AgSbS2 in R-3m, #166 by GGA-PBEsol -> ΔE (vs. C2/c phase) 19.76 meV per atom
AsS in Fm-3m by LDA (remark: doubtful: it includes the strain energy of another functional's geometry) -> ΔE (vs. C2/c phase) 203.0 meV per atom
NaBiTi2O6 in C2/m, #12 by optPBE-vdW -> ΔE (vs. C2/c phase) 25.59 meV per atom